formula	system	method	remark	result
amorphous SiO₂ with a surface OH density of 4.1 nm⁻²	surface O atom (bonded to Si, and to W of the adsorbate; 0.5 Å below the adsorbate-free surface's top heavy atom; one of 2 alike) beside the adsorbed product of the step O-H* + O-WCl5* → (O)2WCl4* + HCl (earlier: WCl6 binds at O-H and loses Cl as HCl), at a coverage of 0.69/nm²	r2SCAN ΔSCF on r2SCAN+rVV10 geometries	its lab check passed, but had no case like this; one small patch, and a learned potential made the glass; the surface is metastable, as it has a lower form; the product may have lower forms	O 1s binding energy (referenced to the vacuum level of the adsorbate-free surface, calibrated to one measured line) 537.68 eV; O 1s BE shift from the substrate signal -0.52 eV; ΔBE_initial(O 1s) vs. substrate peak 0.69 eV; relaxation contribution to the O 1s chemical shift with respect to the substrate peak -1.21 eV
hydroxylated monoclinic ZrO₂(1̄11) surface (4.5 bridging OH/nm²)	surface O atom (bonded to H and Zr, and to Hf of the adsorbate; donating an H bond to O; 0.9 Å above the adsorbate-free surface's top heavy atom) beside reacted Hf(NEt2)4 (turned into C16H41HfN4 (with H from the slab, on O)), at a coverage of 0.56/nm²	r2SCAN ΔSCF on r2SCAN+rVV10 geometries	its lab check passed, but had no case like this; other products may be lower	O 1s binding energy (referenced to the vacuum level of the adsorbate-free surface, calibrated to one measured line) 535.60 eV; O 1s BE shift from the substrate signal 0.94 eV; ΔBE_initial(O 1s) vs. substrate peak 0.13 eV; relaxation contribution to the O 1s chemical shift with respect to the substrate peak 0.81 eV
hydroxylated monoclinic HfO2(-111), with 2.3 terminal OH and 2.3 bridging OH per nm²	O atom (in MoO2; bonded to Mo) of the adsorbed product of the step O-H* + O-MoO2Cl* → (O)2MoO2* + HCl (earlier: MoO2Cl2 binds at O-H and loses Cl as HCl), coverage 0.76 per nm²	HSE06 ΔSCF on r2SCAN+rVV10 geometries	its lab check passed, but had no case like this; the product may have lower forms	O 1s binding energy (referenced to the vacuum level of the adsorbate-free surface, calibrated to one measured line) 535.38 eV; O 1s BE shift from the substrate signal 0.18 eV
hydroxylated α-Al₂O₃(0001) (15.3 bridging OH/nm²)	O atom (in C5O5W; bonded to C; 5.6 Å above the adsorbate-free surface's top heavy atom) of the adsorbed product of the step W(CO)6 → W(CO)5* + CO, at a coverage of 0.73/nm²	HSE06 ΔSCF on r2SCAN+rVV10 geometries	its lab check passed, but had no case like this; the product may have lower forms	O 1s binding energy (referenced to the vacuum level of the adsorbate-free surface, calibrated to one measured line) 536.83 eV; O 1s BE shift from the substrate signal 2.67 eV